Simulation summary

HSE06 gives an isolated Cl adatom on free-standing single-layer antimonene (β phase) (remark: such sites, shapes and spins missed their lab check) a μ_spin, net, at charge +1 of 0.0 μ_B, a separation between the Cl atom and its closest neighbour, Sb, for q = +1 of 2.35 Å, a height of chlorine above the surface atomic plane of the 2D layer (charge state +1) of 1.57 Å, a q_Bader(Cl), charge state +1 of -0.54 e, a μ_spin, net, at charge 0 of 1 μ_B and a separation between the Cl atom and its closest neighbour, Sb, for q = 0 of 2.49 Å.
HSE06 ΔSCF on r2SCAN geometries predicts that an In atom (neighbours O at 2.04, 2.15, 2.22 and 2.35 Å; H at 1.72 Å; nearest metal Ga at 3.29 Å; 1.72 Å from the defect) at interstitial H (charge -1; as H on metal; nearest metals In at 1.7 Å, Zn at 2.7 Å, In at 2.7 Å, Zn at 3.9 Å and Ga at 3.9 Å) in low-density amorphous InGaZnO4 (5.53 g/cm³) (remark: not checked against measurements; a learned potential made the glass; usually not the lowest form at this charge; includes a lasting rearrangement of the glass; without the cell's charged background, about 0.2 eV higher per unit of positive charge) has an In 3d chemical shift in binding energy, referenced to the average of all In sites in the defect-free film of -0.01 eV.
r2SCAN+rVV10//rev-vdW-DF2 predicts that the reaction dmap* + N2H4* → Hdmap* + NH2NH* on Cu(111) (Hdmap: 1-dimethylamino-2-propanol, dmap: 1-dimethylamino-2-propoxide) (remark: the same calculation in rev-vdW-DF2 missed its lab check) has an E_act vs. separately adsorbed reactants of 0.84 eV.
r2SCAN predicts that ZB Al0.75Sc0.25N containing 16.7% gallium (cation basis) (stress-free, Al28Sc12Ga8N48 SQS supercell, one configuration) (remark: the same calculation in HSE06 missed its lab check) has a calculated band gap E_g (counting any defect levels) of 3.45 eV.
HSE06 gives a substitutional Rh impurity at the Al site (RhAl) in alpha-Al2O3 (R-3c) (μ_tot(q = 0) = 0 μB, μ_tot(q = -1) = 1 μB) (remark: such values missed their lab check) a reorganisation energy λ for q = 0, starting at the q = -1 equilibrium geometry of 1.55 eV, a Huang–Rhys factor in charge state 0, starting from the geometry of charge state -1 of 21, an effective phonon energy ħΩ in charge state 0, along the 0/-1 configuration coordinate of 68 meV, a reorganisation energy λ for q = -1, starting at the q = 0 equilibrium geometry of 1.61 eV, a Huang–Rhys factor in charge state -1, starting from the geometry of charge state 0 of 23 and an effective phonon energy ħΩ in charge state -1, along the 0/-1 configuration coordinate of 63 meV.
rev-vdW-DF2//r2SCAN+rVV10 predicts that the reaction [C5H7O2]* + RuCpEt(CO)2 → [C5H7O2]Ru(C5H5)Et(CO)* + CO (RuCpEt(CO)2 = dicarbonyl(cyclopentadienyl)(ethyl)ruthenium) at a full inhibitor layer of acetylacetone (enol) (bound by Hacac → C5H7O2* + ½ H2; 2.5 per nm²), less one molecule per cell, on bare Ru(0001) surface (1.57 nm² supercell) (remark: not checked against measurements) has an overall energy change of reaction from isolated reactants to isolated products of 0.96 eV.
r2SCAN+rVV10 on rev-vdW-DF2 geometries gives an ordered monolayer of the carboxylic acid C7H6O2 (R-COOH → RCOO* + H*, R = phenyl, H* on a surface anion) on bare m-HfO2(001) surface (surface density 2.53 molecules per nm², 2 in each cell) (remark: not checked against measurements; includes a rearrangement of the surface) a SAM formation energy per molecule vs the unfunctionalized surface and gas-phase precursor (negative if exothermic) of -3.28 eV.
B2GP-PLYP-D3(BJ)//ωB97X-D3(BJ) gives ZrF3(PH3)⁺ formation from gas-phase ZrF4(PH3) (e⁻ + ZrF4(PH3) → ZrF3(PH3)⁺ + F + 2e⁻) (remark: not checked against measurements) a thermochemical threshold at 0 K of 12.87 eV.
r2SCAN+rVV10 gives MoF6 adsorbed on bare NiSi(010), in the setting Pnma, whose b is the shortest axis (coverage 0.89 per nm², intact) (remark: not checked against measurements; partly dissociated, with a bond stretched by over 18%; the thin slab distorts; the surface is metastable, as it has a lower form; at best metastable, as a reacted form is lower in r2SCAN+rVV10) an electronic adsorption energy ΔE_ads, exothermic negative of -3.55 eV.
r2SCAN+rVV10 gives the reaction ZnEt2 → ZnEt* + Et* (dissociative adsorption) on (2×1)-O/Mo(110) with 1/2 ML of O at 3-fold sites (1.12 nm² surface cell) (remark: this method missed its lab check on barriers) an activation energy from the adsorbed state of 0.02 eV, a transition-state energy relative to the separated reactants of -1.26 eV, a reverse barrier of 0.63 eV and an overall kinetic barrier (largest cumulative energy climb between any state and a later one) of 0.02 eV.
r2SCAN+rVV10 gives Ru adatom on free-standing 1L 1H-MoTe2 with one V_Mo point defect (initial adsorption site, periodic layer of 62 atoms per supercell) a HOMO energy referenced to vacuum at the atom-bearing face of -4.69 eV and an E_LUMO − E_vac (atom side) of -4.11 eV.
r2SCAN predicts that a N–Ge defect pair (NSi–GeSi) in diamond cubic Si (Fd-3m) (charge -1, C3v symmetry, local vibrational mode: the only one, 2-fold degenerate) has a fractional contribution of the defect's nitrogen atom to the kinetic energy of the mode of 0.78, a maximum kinetic energy distribution (KED) fraction among the 3 silicon atoms 1.83 Å from the defect's nitrogen of 0.07, a mode KE fraction on one Si at 1.83 Å from defect N (2nd highest of 3 values) of 0.07 and a fraction of the mode's kinetic energy on a Si atom 1.83 Å from the defect's N atom (3rd largest fraction among 3 such atoms) of 0.07.
r2SCAN + transition-state theory gives O-site vacancy in amorphous quaternary In–Ga–Zn–O, In:Ga:Zn = 4:1:1 (174-atom model no. 2) (remark: a learned potential made the glass; not checked against measurements; the highest saddle's energy is only estimated; corrected for the glass's own relaxation) a lg(D / cm² s⁻¹) at 100 °C, Fermi level at E_C, with trapping at charge 0 of -21.9, a lg(D / cm² s⁻¹) at 200 °C, Fermi level at E_C, with trapping at charge 0 of -17.6, a lg(D / cm² s⁻¹) at 300 °C, Fermi level at E_C, with trapping at charge 0 of -14.8 and a lg(D / cm² s⁻¹) at 400 °C, Fermi level at E_C, with trapping at charge 0 of -12.9.
r2SCAN+rVV10 gives single Ta atom on freestanding 1T-HfSe2 monolayer with one Se vacancy in the top Se layer (remark: this method missed its lab check) a −ΔE_ads at the most stable site, relative to the free atom of 5.49 eV, a ΔE at the most stable site vs. bulk Ta of 2.82 eV and an energy of the lowest-energy site referenced to the adatom on the pristine sheet of -0.69 eV.
r2SCAN+rVV10 predicts that a short-circuited SrRuO3/PbTiO3/SrRuO3 (001) capacitor with a tetragonal P4mm film and SrO-terminated electrodes (17 cation planes thick, ending in TiO2, cubic perovskite SrRuO3 strained to fit the film, abrupt single-domain model, with Sn in place of all the outermost cations at its top interface, polarized away from the top interface, planes counted from the interface that the polarization points away from) (remark: not checked against measurements) has an out-of-plane polar displacement of cations relative to anions in cation layer 7 of 0.21 Å, an out-of-plane polar displacement of cations relative to anions in cation layer 8 of 0.25 Å, an out-of-plane polar displacement of cations relative to anions in cation layer 9 of 0.21 Å, an out-of-plane polar displacement of cations relative to anions in cation layer 10 of 0.25 Å, an out-of-plane polar displacement of cations relative to anions in cation layer 11 of 0.21 Å and an out-of-plane polar displacement of cations relative to anions in cation layer 12 of 0.25 Å.
CCSD(T)//ωB97X-D3(BJ) predicts that gaseous AlMe2(GeH3) (name: (germyl)dimethylaluminium) (remark: not checked against measurements) has a vertical ionization energy of 9.27 eV, an adiabatic IP of 8.39 eV, an adiabatic electron affinity E_ea of 0.54 eV and a vertical detachment energy (VDE) of the anion of 1.30 eV.
ωB97M-V//ωB97X-D3(BJ) gives electron-impact dissociative attachment of MnCl(CO)3 gas forming Mn(CO)3 and Cl⁻ (remark: not checked against measurements; the double hybrid and the other functionals disagree) a thermochemical threshold at 0 K of 0.62 eV.
LAK on r2SCAN geometries gives an O atom (bonded to 3 Ga; 3.86 Å from the defect) at an O vacancy holding one H (charge +1; as H on metal; the missing O was bonded to 3 Ga; nearest metals Ga at 1.8 Å, Ga at 2.2 Å, Ga at 2.3 Å, Ga at 2.8 Å and Ga at 3.4 Å) in amorphous In-Ga oxide (In:Ga = 1:5) (remark: such values missed their lab check; a learned potential made the glass) a ¹⁷O quadrupolar coupling constant C_Q of 3.38 MHz.
transition-state theory on optB88-vdW//r2SCAN+rVV10 predicts that the reaction O-H* + SiH2I2 → O-SiH2I* + HI on methyl-terminated amorphous SiO2 with residual OH (2.8 Si-CH3 and 1.4 OH per nm²), a model of SiOCH (surface cell area 1.45 nm², p = 10 Pa) (remark: r2SCAN+rVV10 missed its lab check on sticking probabilities; one patch of a glass that a learned potential made; the slab may have a lower form) has an Arrhenius parameter E_a for the rate constant from the adsorbed state at 250 °C of 0.93 eV, a log10 of the rate constant from the adsorbed state in s⁻¹ at 250 °C of 2.2, a log10(k_−1/s⁻¹) for the reverse step at 250 °C of 0.2 and a log10 of the reactive sticking coefficient at 250 °C of -8.3.
r2SCAN gives an In atom (bonded to 5 O; 3.64 Å from the defect) at an O vacancy (charge +2; the missing O was bonded to 3 In; nearest metals In at 2.5 Å, In at 2.7 Å, In at 2.8 Å, In at 2.9 Å and In at 3.6 Å) in amorphous In2O3 (remark: such values missed their lab check, which had only other elements; a learned potential made the glass) a ¹¹⁵In quadrupolar coupling constant C_Q of 183 MHz and a quadrupole asymmetry parameter η of 0.69.
scalar-relativistic PBE0 gives an isolated pair of neutral Sc atoms (lowest electronic state found, relative to the separate atoms) (remark: not checked against measurements) an interaction energy at a separation of 1.8 Å of 1.371 eV, an interaction energy at a separation of 2 Å of 0.162 eV and an interaction energy at a separation of 2.2 Å of -0.229 eV.
HSE06 gives a Mo interstitial defect (Mo_i) in ordered InAs0.25P0.75 (P-43m) (ordered structure, atoms exchanged with the bulk elements) (remark: a lower state may be missing; a hybrid suits this metal reservoir poorly; not checked against measurements) a defect formation energy at the valence band maximum (q = 0) of 3.98 eV.
r2SCAN-D4//ωB97X-D3(BJ) predicts that the gas-phase dissociation HfCl4(OMe2) → HfCl3(OMe2) + Cl (remark: not checked against measurements) has a BDE(0 K) of 5.11 eV.
CCSD(T)//ωB97X-D3(BJ) gives the dissociative ionization channel e⁻ + Zn(OSiH3) → SiH3O⁺ + Zn + 2e⁻ (gas phase, rearranged cation) (remark: not checked against measurements) a thermochemical threshold at 0 K of 8.35 eV.